Calculated properties

gas-phase dissociative ionization e⁻ + LaCl3(OMe2) → LaCl2(OMe2)⁺ + Cl + 2 e⁻ by PBE0-D3(BJ)//ωB97X-D3(BJ) (remark: not checked against measurements) => 0 K thermochemical threshold energy 10.55 eV
dried amorphous SiO2, with strained, exposed Si and 1.4 free OH per nm², surface Si atom (bonded to 3 O, and to O of the adsorbate; 1.5 Å below the adsorbate-free surface's top heavy atom) beside reacted hexafluoroacetylacetone (enol) (split into C5HF6O2 (on Si) and H (on O)), coverage 0.69 per nm² by PBEsol ΔSCF on r2SCAN+rVV10 geometries (remark: its lab check passed, but had no case like this; one small patch, and a learned potential made the glass; the surface is metastable, as it has a lower form; other products may be lower) => Si 2p3/2 core-level binding energy (CLBE, from the surface's pre-adsorption vacuum level, aligned to one measured peak) 108.99 eV, binding energy offset of the silicon 2p3/2 photoemission peak from the substrate's own peak 0.41 eV
C on O's site in a stack of monoclinic ZrO₂(010) between TiN(001) electrodes with 5.5 more O per nm², 0.8 Å from the electrode's outer plane at interface 1, at a site bonded to 1 Ti + 2 Zr, 9.2×10¹³ per cm² by HSE06 hybrid DFT (remark: one site in one model; the defect moves or rebonds away from this site; includes another atom's leaving its site; includes a wider rearrangement of the stack; only its sign was checked against measurements) => ΔΦe, positive for increasing effective work function 0.23 eV
amorphous oxide with a metal composition of In:Ga:Zn = 3:1:2, In atom (bonded to 5 O and 1 H; to 6 O without the defect; 2.14 Å from the defect) at an O vacancy holding one H (charge +1; as H on metal; the missing O was bonded to 4 In; nearest metals In at 2.1 Å, In at 2.3 Å, In at 2.3 Å, In at 2.5 Å and Ga at 3.5 Å) by r2SCAN meta-GGA (remark: such values missed their lab check, which had only other elements; a learned potential made the glass) => ¹¹⁵In NQCC (C_Q) -97 MHz, EFG asymmetry parameter η 0.60